Computed values

[HISS] Cr3Si (space group Pm-3n): density of states within about 0.4 eV of the Fermi energy = 0.444 states/eV per atom